Calculations on a nearest-neighbor Ca_Y–Si_Y pair in cubic yttrium sesquioxide (charge 0, on the Y site with 6 O at 2.25 to 2.33 Å, atom: Ca with 6 O at 2.26 to 2.78 Å, part of the defect) with HSE06 ΔSCF on r2SCAN geometries (remark: such values missed their lab check, which had only other elements) yield a Ca 2p core-level shift with respect to Ca_Y in the -1 charge state of 0.56 eV.

With HSE06 ΔSCF on r2SCAN geometries, we obtain for a nearest-neighbor O_F–Y_Ca pair in CaF2 (calcium difluoride) (No. 225) (charge 0, atom: Ca with 1 O at 2.30 Å and 7 F at 2.36 to 2.43 Å, 2.3 Å from the defect) (remark: such values missed their lab check, which had only other elements) a ΔEB(Ca 2p) relative to the perfect crystal of -0.63 eV.

Calculations on a nearest-neighbor Ca_Hf–S_O pair in monoclinic hafnium(IV) oxide (No. 14) (charge +2, on the O site with 3 Hf at 2.04 to 2.14 Å, atom: Ca with 6 O at 2.13 to 2.34 Å and 1 S at 2.82 Å, part of the defect) with PBEsol ΔSCF on r2SCAN geometries (remark: such values missed their lab check, which had only other elements) yield a Ca 2p core-level shift with respect to Ca_Hf in the -2 charge state of 1.70 eV.

With PBEsol ΔSCF on r2SCAN geometries, we obtain for Ca on Ga's site next to Li on Ga's site in beta-Ga2O3 (C2/m) (charge -1, on the Ga site with 4 O at 1.84 to 1.87 Å and the Ga site with 6 O at 1.94 to 2.07 Å, atom: Ca with 7 O at 2.16 to 2.89 Å, part of the defect) (remark: such values missed their lab check, which had only other elements) a Ca 2p core-level shift with respect to Ca_Ga in the -1 charge state of 0.81 eV.